formula; space group; theory; vertical energy spacing from the valence band edge to the next band below [eV]
zinc-blende GeSi; No. 216; a calculation of effective masses (r2SCAN on HSE06's structure, without spin-orbit coupling); 0.00